DFT (PBEsol) gives a (100) slab of ZrNbGa [I4/mmm, #139] (d_slab = 3.8 Å) a workfunction of 3.85 eV.

r2SCAN+SOC predicts that neutral titanium on the iridium site in Ti3Ir2CuGaAl2 [Amm2, #38] (27-atom host supercell) has an electronic DOS in a window of about ±0.4 eV centered on the Fermi energy of 0.535 states/eV per atom.